First-principles data

Calculations on Bi(0001) on NbSi2(0001) (C40 structure) with r2SCAN+rVV10 yield an interfacial work of separation of 1.20 J/m², a work of adhesion (capped at twice the metal surface energy) of 0.62 J/m², an equilibrium wetting angle θeq of 0 ° and a separation between the metal and substrate slabs of 2.69 Å. Calculations on ZrSeS/ZrSSe bilayer with r2SCAN+rVV10 with HSE06 band edges (remark: this method failed a lab check: barrier for holes) yield an Ev(ZrSSe) - Ev(ZrSeS) of -0.099 eV.